1. Sc3NiGa3Ge2 (10-10) (P-62m, No. 189), 11.4 Å film: DFT (LDA) workfunction 3.69 eV